According to RPBE//rev-vdW-DF2, the reaction CHCHCHCHCCH2C* + O* → CHCCHCHCCH2C* + OH* on the Ir(100) surface (remark: not checked against measurements) has a reaction energy (each species adsorbed separately) of -0.78 eV. According to r2SCAN+rVV10//rev-vdW-DF2, the O-transfer step from adsorbed CHCHO to the Rh(100) surface, CHCHO* → C2H2* + O* (remark: not checked against measurements) has a reaction energy (each species adsorbed separately) of -0.40 eV. According to rev-vdW-DF2, the reaction Zr(C2H5)CpCl2* → Zr(C2H4)CpCl2* + H* on Al-terminated D023-ZrAl3(110) (remark: this method puts whole depositions too far uphill; a bond is so stretched that an adsorbate may be little more than its pieces) has a reaction energy (each species adsorbed separately) of -0.03 eV. According to optB88-vdW//rev-vdW-DF2, the reaction Al(C2H5)2(dmap)* → Al(C2H5)2* + dmap* on Al/Cu-terminated θ-CuAl2(101) (dmap: 1-dimethylamino-2-propoxide) (remark: this method puts whole depositions too far uphill) has a reaction energy (each species adsorbed separately) of 0.19 eV. At the optB88-vdW//rev-vdW-DF2 level, the Si3H8* → SiH3SiH2SiH2* + H* step on a NiSi(111) slab with Ni/Si termination and 1.3 iPr-amd per nm² already adsorbed (1.54 nm² cell, iPr-amd: N,N'-diisopropylacetamidinate) (remark: not checked against measurements; an adsorbed state may be short-lived; only a state on top of the layer, and a chemisorbed one may have been missed; it may split as it lands) shows a reaction energy (each species adsorbed separately) of -1.07 eV. According to rev-vdW-DF2, the surface reaction CoH(PF3)4(a) → Co(PF3)4(a) + H(a) on the Si termination of CoSi2(111) in the presence of 6.1 preadsorbed Si atoms per nm² (lateral cell area: 1.49 nm²) (remark: this method puts whole depositions too far uphill; the surface itself rearranges) has a reaction energy (each species adsorbed separately) of -1.11 eV. At the r2SCAN+rVV10 level, the reaction SiCl4(g) + H* → SiCl3* + HCl(g) (exchange with a surface group; the two bonds swap partners) at a surface Ge atom on H-passivated Ge(001)-(2×1) (lateral cell area of 2.56 nm²) (remark: not checked against measurements) shows a reaction energy (from the separated reactants to the separated products) of 0.29 eV. According to optB88-vdW//rev-vdW-DF2, the step in which adsorbed Al(C2H5)3 and adsorbed NiCl2 react to give adsorbed Al(C2H5)3Cl and adsorbed NiCl on Al-terminated NiAl(100) (remark: this method puts whole depositions too far uphill) has a reaction energy (each species adsorbed separately) of -0.15 eV. At the optB88-vdW//rev-vdW-DF2 level, the H-transfer step from adsorbed CH3CH2I to the Pt(111) surface, CH3CH2I* → CH2CH2I* + H* (remark: not checked against measurements) shows a reaction energy (each species adsorbed separately) of 0.07 eV. According to RPBE//r2SCAN+rVV10, the reaction Zn-O-H* + SiCl4 → Zn-O-SiCl3* + HCl (next cycle's ligand exchange; following O-H* + ZnMe2 → O-ZnMe* + CH4 and then O-ZnMe* + H2O → O-Zn(OH)* + CH4; the grafted Zn is bonded to one O and one OH of the surface) on α-cristobalite SiO2(101) with 4.9 single silanols per nm² (1.63 nm² cell) (remark: not checked against measurements; other bonds change too) has a reaction energy (from the separated reactants to the separated products) of -0.15 eV, a reaction energy (from the separated reactants to the adsorbed products, before desorption) of -0.17 eV and a desorption energy of the gaseous product of 0.01 eV. According to rev-vdW-DF2//r2SCAN+rVV10, the ligand transfer F* + SiHCl(CH3)2 → Cl* + SiHF(CH3)2, which hands Cl to a top Al atom (originally bonded to 5 F) on α-AlF3(01-12) (CN = 5 site) (A = 1.92 nm² per surface cell) (remark: not checked against measurements; the ligand ends on another atom) has a reaction energy (from the most strongly bound state found to the separated products) of 1.47 eV. According to rev-vdW-DF2, the surface reaction CNH* → CN* + H* over η2-CuAl(001) (Al/Cu termination, b < c < a setting) (remark: not checked against measurements) has a reaction energy (each species adsorbed separately) of -0.56 eV.